LAK on r²SCAN geometries run on amorphous In-Ga-Zn oxide (In:Ga:Zn = 1:1:4), Zn atom (bonded to 4 O; 3.57 Å from the defect) at interstitial H (charge -1; as H on metal; nearest metals Zn at 1.6 Å, Zn at 2.0 Å, Zn at 2.5 Å, Zn at 2.7 Å and Zn at 3.1 Å) (remark: such values missed their lab check; a learned potential made the glass; usually not the lowest form at this charge) finished: quadrupole coupling C_Q of ⁶⁷Zn = 21.2 MHz
HSE06 on r²SCAN geometries run on a-InGaZnO (In:Ga:Zn = 2:3:1), O atom (bonded to 1 In and 2 Ga; 3.91 Å from the defect) at interstitial H (charge -1; as H on metal; nearest metals Ga at 1.6 Å, In at 2.2 Å, Ga at 3.0 Å, Zn at 3.0 Å and Ga at 3.3 Å) (remark: such values missed their lab check; a learned potential made the glass; usually not the lowest form at this charge; includes a lasting rearrangement of the glass) finished: quadrupole coupling C_Q of ¹⁷O = 5.06 MHz
PBEsol ΔSCF on r²SCAN+rVV10 geometries run on 4H-SiC(0001) surface with one OH bonded to each topmost Si atom, C atom (in C6H18HfN3; bonded to 3 H and N; one of 6 alike) of the adsorbed product of the step O-H* + Hf(NMe2)4 → O-Hf(NMe2)3* + HNMe2, θ = 1.02 nm⁻² (remark: its lab check passed, but had no case like this; an idealized termination; the product may have lower forms) finished: core-level C 1s binding energy (from the vacuum level of the adsorbate-free surface, calibrated to one measured line) = 289.98 eV, core-level C 1s binding-energy shift (relative to the substrate's own line) = 2.11 eV
r²SCAN+rVV10 run on one silver atom on an unsupported, defect-free monolayer of 1T-HfS2, at the saddle point for penetration through the sheet finished: distance from the sheet's mid-plane = 0.05 Å, Bader charge of Ag = 0.20 e, shortest Ag-S distance = 2.40 Å, shortest Ag-Hf distance = 2.58 Å, deformation energy of the sheet = 3.39 eV
DD-r²SCAN run on CuAu-I ordered InGaAs2 (P-4m2), Tc replacing Ga, total spin moment of 1 μB in the +1 charge state and 0 μB in the 0 charge state (remark: such barriers missed their lab check, and real ones can be far lower) finished: classical capture barrier from the configuration-coordinate curves (electron capture at charge +1) = 0.20 eV, Marcus capture barrier (electron capture at charge +1) = 0.22 eV, classical capture barrier from the configuration-coordinate curves (hole capture at charge 0) = 0.28 eV, Marcus capture barrier (hole capture at charge 0) = 0.25 eV
B2GP-PLYP-D3(BJ)//ωB97X-D3(BJ) run on gas-phase dissociative ionization e⁻ + MoMeCl4 → MoCl4 + CH3⁺ + 2 e⁻ (remark: not checked against measurements) finished: thermochemical threshold energy at 0 K = 10.85 eV
RPBE//rev-vdW-DF2 run on reaction Ir(cyclo[CCH2CH2CHCHCH2CH2CH])(MeCp)* → Ir(MeCp)* + cyclo[CCH2CH2CHCHCH2CH2CH]* on Ir(111) (remark: only an estimate, as no saddle converged) finished: activation barrier from the adsorbed reactant = 1.53 eV
HSE06 on r²SCAN geometries run on a-InGaZnO (In:Ga:Zn = 3:1:2), O atom (bonded to 2 In and 1 Ga at 1.87 to 2.23 Å), melt-quench model no. 3, without defects (remark: such values missed their lab check; a learned potential made the glass) finished: quadrupole coupling C_Q of ¹⁷O = 5.33 MHz
r2SCAN run on interfacial H at coincident Mo(110)/3C-SiC(111) (Si-terminated), interfacial solute density of one atom per 0.84 nm², 6:5 surface cells in coincidence at 19.5°, SiC side strained by 2.3% and 0.2% (remark: not checked against measurements; an idealized interface, with no sites tried inside the SiC; includes a transfer of charge that parted faces wouldn't have) finished: free-surface segregation energy from an interstitial site in bulk Mo (negative if bound) (solute on the SiC fracture surface) = -2.14 eV
r²SCAN+rVV10 run on 1T-hafnium disulphide, Zn replacing Hf finished: Bader charge of the Zn atom (defect charge 0) = 0.95 e, Bader charge of the Zn atom (defect charge -2) = 1.04 e
a collision-limit estimate on PBE0-D3(BJ) run on the gas-phase reaction HfCl3I → HfCl3 + I (remark: not checked against measurements) finished: log10 of an upper bound on the high-pressure rate constant in s⁻¹ (200 °C) = -22.1, log10 of an upper bound on the high-pressure rate constant in s⁻¹ (300 °C) = -15.3, log10 of an upper bound on the high-pressure rate constant in s⁻¹ (400 °C) = -10.6
r²SCAN ΔSCF on r²SCAN+rVV10 geometries run on O-terminated TiN(111) (1 ML of O on the sites of the next N layer, with H on one third of the O atoms), surface Ti atom (bonded to 3 O, and to 2 F and N of the adsorbate; 0.9 Å above the adsorbate-free surface's top heavy atom) beside reacted NF3 (split into F2N (on Ti) and F (on Ti)), θ = 1.08 nm⁻² (remark: its lab check passed, but had no case like this; an idealized termination; its calibration, in a metal, may not carry over; other products may be lower) finished: core-level Ti 2p3/2 binding energy (from the Fermi level, calibrated to one measured line) = 456.21 eV
PBE0-D3(BJ)//ωB97X-D3(BJ) run on gaseous BMe2(NHMe), name: dimethyl(methylamino)borane finished: vertical ionization energy = 9.39 eV
PBEsol (partly with r²SCAN force constants) + T-matrix and Boltzmann transport run on zinc-blende ZnSe (F-43m), Sn on Zn's site, charge +2, no free-carrier scattering, 1e20 defects/cm³ (remark: the same calculation in r2SCAN missed its lab check on dopants that give free carriers; the change in the bonds probably reaches beyond the atoms calculated) finished: mean phonon-defect scattering rate from the mass change alone (0.5 THz) = 0.014 ns⁻¹, mean phonon-defect scattering rate from the mass change alone (1 THz) = 0.45 ns⁻¹, mean phonon-defect scattering rate from the mass change alone (1.5 THz) = 11 ns⁻¹, mean phonon-defect scattering rate from the mass change alone (2 THz) = 15 ns⁻¹, mean phonon-defect scattering rate from the mass change alone (3 THz) = 5.4 ns⁻¹
r²SCAN+rVV10 run on pristine wurtzite ZnO(10-10), etch step COF2(g) → COF (on 1 O and 1 Zn) + F (on 2 Zn) (COF2 breaking its C-F bond), 1.34 nm² supercell (remark: not checked against measurements; the path starts from an adduct; the saddle covers only a later part of the step) finished: activation barrier (from the adsorbed state) = 0.14 eV, transition-state energy (relative to the separated reactants) = -1.35 eV
CCSD(T)//PBE0-D3(BJ) run on gas-phase reaction ReCp(CO)2(NCMe) → ReCp(CO)2 + MeCN, NCMe: acetonitrile (remark: not checked against measurements) finished: bond dissociation enthalpy at 298 K = 170.8 kJ/mol